monoclinic sodium hexafluoroferrate(III), manganese-for-iron substitution, sublattice concentration 1/4 | r²SCAN | unit-cell edge length a 5.444 Å | unit cell dimension b 5.743 Å | cell parameter along the c axis 9.513 Å | ⟨dNN⟩ (dopant site, 6-fold coordination) 1.937 Å | relative change in volume per atom 0.041 %
monoclinic Ru₅PdGa₆ in C2/m, lead-for-gallium substitution (next to 6 Ga, 1 Pd and 7 Ru), sublattice concentration 1/12 | r²SCAN | unit-cell edge length a 7.443 Å | unit cell dimension b 12.85 Å | cell parameter along the c axis 4.291 Å | ⟨dNN⟩ (dopant site, 14-fold coordination) 2.855 Å | relative change in volume per atom 2.940 %
NiSnSb in Pmn21 | r²SCAN | unit-cell edge length a 3.543 Å | unit cell dimension b 5.404 Å | cell parameter along the c axis 6.518 Å
tetragonal Li₂Cd₂Ag in P4/m | PBEsol | unit-cell edge length a 6.636 Å | cell parameter along the c axis 3.922 Å | theoretical density 6.666 g cm⁻³ | ⟨dNN⟩ 2.835 Å | mean Ag–neighbor distance (12 nearest neighbors) 2.898 Å
trigonal ordered Hg₀.₅Zn₀.₅Se in P3m1 | r²SCAN | unit-cell edge length a 4.166 Å | cell parameter along the c axis 27.67 Å
tetragonal Zr₃GeO₈ in I4̄2m, strontium-for-zirconium substitution (8-fold site), sublattice concentration 1/6 | r²SCAN | unit-cell edge length a 5.069 Å | cell parameter along the c axis 10.96 Å | ⟨dNN⟩ (dopant site, 8-fold coordination) 2.474 Å | relative change in volume per atom 6.745 %
hexagonal Hf₄InGaN₂ in P6̄m2 | r²SCAN | unit-cell edge length a 3.217 Å | cell parameter along the c axis 14.33 Å
tetragonal Ga₂S₂Se in I4₁md | r²SCAN | unit-cell edge length a 6.900 Å | cell parameter along the c axis 10.47 Å | theoretical density 3.765 g cm⁻³ | ⟨dNN⟩ 2.302 Å | mean Ga–neighbor distance (4 nearest neighbors) 2.332 Å